DFT results

Ba$_{3}$P$_{14}$ in P2$_{1}$/c by HSE06 hybrid DFT => calculated minimum direct band gap 2.56 eV, calculated E$_{g}$^SOC 2.45 eV
Na2NiV2O4F6·2H2O in P21/c by HSE06 hybrid DFT => calculated minimum direct band gap 4.22 eV